Calculated properties

OFR2 run on ordered ZnZr0.5Ti0.5SnO5 (space group Cm) (remark: doubtful: it includes the strain energy of another functional's geometry) finished: E_mix (ref. Zn2ZrTi3O10 and Zn2ZrSn3O10, both Cm) = 17.53 meV per atom